| Compound | Symmetry | Case | Functional | Remark | Net magnetic moment [μB per atom] |
|---|---|---|---|---|---|
| PdNi₂Ga | P4/mmm, #123 | - | r2SCAN meta-GGA | - | 0.23 |
| Ba₂SrMnReO₈ | R3m, #160 | - | r2SCAN meta-GGA | - | 0.31 |
| Ca₂ZrMnO₆ | Fm3̄m, #225 | in the Sr₂ZrMnO₆ lattice | PBEsol+U | - | 0.30 |
| VMo2S4 | C2/m | - | OFR2 | not the ground state | 0.37 |